Simulation summary

amorphous Se40Si28Ge19S13 | r2SCAN (remark: a learned potential made the glass) | low-frequency dielectric constant 9.598
amorphous Nb2O5-doped TiO2 (4.2 mol% Nb2O5) | r2SCAN (remark: a learned potential made the glass) | low-frequency dielectric constant 30.732
amorphous Te63Ge37 | r2SCAN (remark: a learned potential made the glass) | low-frequency dielectric constant 25.933
amorphous ZnO-Ga2O3-In2O3-SnO2 (29.3 mol% SnO2, 18 mol% Ga2O3 and 15.3 mol% In2O3, balance ZnO) | r2SCAN (remark: a learned potential made the glass) | low-frequency dielectric constant 13.400
amorphous HfO2-Al2O3 (25 mol% Al2O3, balance HfO2) | r2SCAN (remark: a learned potential made the glass) | low-frequency dielectric constant 17.357
amorphous Al2O3-Ta2O5-ZrO2 (34.5 mol% Ta2O5 and 27.6 mol% ZrO2, balance Al2O3) | r2SCAN (remark: a learned potential made the glass) | low-frequency dielectric constant 14.788
amorphous Ta2O5-La2O3-HfO2 (30.4 mol% La2O3 and 26.1 mol% HfO2, balance Ta2O5) | r2SCAN (remark: a learned potential made the glass) | low-frequency dielectric constant 20.310
amorphous Al80B13Ca7 oxide | r2SCAN (remark: a learned potential made the glass) | low-frequency dielectric constant 8.797
amorphous Nb2O5-SiO2-Bi2O3 (39.9 mol% Nb2O5 and 5.1 mol% Bi2O3, balance SiO2) | r2SCAN (remark: a learned potential made the glass) | low-frequency dielectric constant 13.197
amorphous La2O3-doped SiO2 (15.6 mol% La2O3) | r2SCAN (remark: a learned potential made the glass) | low-frequency dielectric constant 8.847
amorphous TiO2-ZrO2-Ta2O5-Al2O3 (33.1 mol% ZrO2, 14.7 mol% Ta2O5 and 8 mol% Al2O3, balance TiO2) | r2SCAN (remark: a learned potential made the glass) | low-frequency dielectric constant 20.662
amorphous TiO2-ZrO2 (49 mol% ZrO2, balance TiO2) | r2SCAN (remark: a learned potential made the glass) | low-frequency dielectric constant 29.187
amorphous Sb35As29S36 | r2SCAN (remark: a learned potential made the glass) | low-frequency dielectric constant 22.298
amorphous BaO-doped SiO2 (5 mol% BaO) | r2SCAN (remark: a learned potential made the glass) | low-frequency dielectric constant 4.601
amorphous HfO2-TiO2-La2O3-BaO (30.2 mol% TiO2, 20.1 mol% BaO and 11.7 mol% La2O3, balance HfO2) | r2SCAN (remark: a learned potential made the glass) | low-frequency dielectric constant 20.092
amorphous Al2O3-B2O3-ZrO2-CaO (22.8 mol% ZrO2, 14.6 mol% CaO and 13 mol% B2O3, balance Al2O3) | r2SCAN (remark: a learned potential made the glass) | low-frequency dielectric constant 10.328